Computed values

According to HSE, Li₂MgCdHfO₅ in C2 has a calculated least direct gap of 4.94 eV and a calculated band gap with spin-orbit coupling of 4.93 eV.
At the HSE level, NbTcO₄ in I4₁md shows a calculated least direct gap of 2.05 eV.